Calculated properties

compound  space group  method  result
tetragonal Ca2ZnAl intermetallic  #123  r2SCAN meta-GGA  principal component of the electric field gradient at the calcium site -0.22 ×10²¹ V/m²; EFG asymmetry (Ca) 0.00; size of the Ca NMR quadrupolar coupling CQ 0.221 MHz; max. NQR freq. (Ca) 0.047 MHz; principal component of the electric field gradient at the zinc site 1.24 ×10²¹ V/m²; EFG asymmetry (Zn) 0.00
trigonal yttrium silver scandium oxide (YAg2ScO4)  #164  r2SCAN meta-GGA  principal component of the electric field gradient at the silver site -20.0 ×10²¹ V/m²; EFG asymmetry (Ag) 0.00; principal component of the electric field gradient at the yttrium site 7.41 ×10²¹ V/m²; EFG asymmetry (Y) 0.00; principal component of the electric field gradient at the scandium site 5.19 ×10²¹ V/m²; EFG asymmetry (Sc) 0.00
triclinic SrCuSe2O8  #2  r²SCAN+U  principal component of the electric field gradient at the strontium site 2.73 ×10²¹ V/m²; EFG asymmetry (Sr) 0.89; size of the Sr NMR quadrupolar coupling CQ 20.1 MHz; max. NQR freq. (Sr) 3.13 MHz; principal component of the electric field gradient at the copper site -23.1 ×10²¹ V/m²; EFG asymmetry (Cu) 0.10
orthorhombic barium tungsten nitride (Ba3WN4)  #61  r2SCAN meta-GGA  principal component of the electric field gradient at the tungsten site -8.64 ×10²¹ V/m²; EFG asymmetry (W) 0.65
tetragonal MgPd14Sn intermetallic  #123  r2SCAN meta-GGA  principal component of the electric field gradient at the magnesium site -0.27 ×10²¹ V/m²; EFG asymmetry (Mg) 0.00; size of the Mg NMR quadrupolar coupling CQ 1.31 MHz; max. NQR freq. (Mg) 0.394 MHz; principal component of the electric field gradient at the tin site -1.77 ×10²¹ V/m²; EFG asymmetry (Sn) 0.00
monoclinic LaAgGa intermetallic  #12  r2SCAN meta-GGA  principal component of the electric field gradient at the gallium site 4.63 ×10²¹ V/m²; EFG asymmetry (Ga) 0.48; size of the Ga NMR quadrupolar coupling CQ 19.2 MHz; max. NQR freq. (Ga) 9.94 MHz
monoclinic Pb4VO8B  #14  r2SCAN meta-GGA  principal component of the electric field gradient at the vanadium site 1.16 ×10²¹ V/m²; EFG asymmetry (V) 0.80; size of the V NMR quadrupolar coupling CQ 1.46 MHz; max. NQR freq. (V) 0.291 MHz; principal component of the electric field gradient at the boron site 2.67 ×10²¹ V/m²; EFG asymmetry (B) 0.10
tetragonal hafnium nickel silicide (HfNi9Si2)  #123  r2SCAN meta-GGA  principal component of the electric field gradient at the hafnium site 4.87 ×10²¹ V/m²; EFG asymmetry (Hf) 0.00; size of the Hf NMR quadrupolar coupling CQ 397 MHz; max. NQR freq. (Hf) 85.1 MHz; principal component of the electric field gradient at the silicon site 0.03 ×10²¹ V/m²
orthorhombic lithium platinum chloride (Li2PtCl6)  #58  r2SCAN meta-GGA  principal component of the electric field gradient at the lithium site -0.053 ×10²¹ V/m²; EFG asymmetry (Li) 0.06; size of the Li NMR quadrupolar coupling CQ 0.052 MHz; max. NQR freq. (Li) 0.026 MHz
monoclinic Ga2SrSi2O8  #15  r2SCAN meta-GGA  principal component of the electric field gradient at the strontium site -6.21 ×10²¹ V/m²; EFG asymmetry (Sr) 0.24; size of the Sr NMR quadrupolar coupling CQ 45.8 MHz; max. NQR freq. (Sr) 7.60 MHz
MgZrCo2  P4/mmm  r2SCAN meta-GGA  principal component of the electric field gradient at the magnesium site -0.24 ×10²¹ V/m²; EFG asymmetry (Mg) 0.00; size of the Mg NMR quadrupolar coupling CQ 1.18 MHz; max. NQR freq. (Mg) 0.353 MHz; principal component of the electric field gradient at the zirconium site 4.80 ×10²¹ V/m²; EFG asymmetry (Zr) 0.00
C12H13N3O4S  P-1  r²SCAN+rVV10  principal component of the electric field gradient at the sulfur site 19.2 ×10²¹ V/m²; EFG asymmetry (S) 0.99; size of the S NMR quadrupolar coupling CQ 32.2 MHz; max. NQR freq. (S) 18.6 MHz